{"compound": "SrY4Se6", "space_group": "Cmcm", "method": "r²SCAN+rVV10", "intraband plasma frequency [eV]": 2.64, "root-mean-square Fermi velocity [×10⁵ m/s]": 4.85, "bulk resistivity × electron mean free path [×10⁻¹⁶ Ω m²]": 36.3, "lowest free-carrier plasma energy [eV]": 0.57, "Drude plasma energy (maximum over directions) [eV]": 3.23, "resistivity scaling figure of merit ρλ for the best axis [×10⁻¹⁶ Ω m²]": 24.7}
{"compound": "CdH2Se2O8", "space_group": "P21/c", "method": "r2SCAN", "E_f [eV atom⁻¹]": -0.86}